1. transition state for the gas-phase silylation reaction PtCl₂(CO)₂ + Si₂Cl₆ → Pt(SiCl₃)Cl(CO)₂ + SiCl₄, singlet reaction channel: ωB97X-D3(BJ) bond-breaking Pt···Cl distance 2.49 Å, breaking-bond Pt-Cl MBO 0.38, interatomic distance of the Si–Si bond undergoing cleavage 2.59 Å, Mayer BO (Si-Si, breaking) 0.69, length of the forming Pt–Si bond 2.71 Å, MBO(Pt···Si) for the bond being formed 0.19
2. gas-phase metathesis (MeCp)PtMe₃ + SiCl<sub>4</sub> → (MeCp)PtMe₂Cl + SiCl<sub>3</sub>CH<sub>3</sub>: ωB97X-D3(BJ) length of the newly formed Pt–Cl bond in the first product 2.32 Å, Mayer bond order (MBO) of the newly formed Pt–Cl bond in the first product 0.79, Pt Hirshfeld charge (first product) 0.49 e, Si-C distance (new bond, second product) 1.84 Å, Mayer bond order of the new Si-C bond in the second product 1.18, Hirshfeld atomic charge of Si in the second reaction product 0.36 e